Calculated properties

PtSi2 (space group Pnnm), Sn substituting for Pt, 1 in 8 / r2SCAN+rVV10+SOC / DOS within ~0.4 eV of EF 0.253 states/eV per atom
NiAu7 (space group Fm-3m, cubic), V(Au)^{×} defect (next to 12 Au), simulation box of 32 atoms / r2SCAN (remark: doubtful: the average over energy may be far from the value at the Fermi level itself, and can even change the other way) / DOS within ~0.4 eV of EF 0.528 states/eV per atom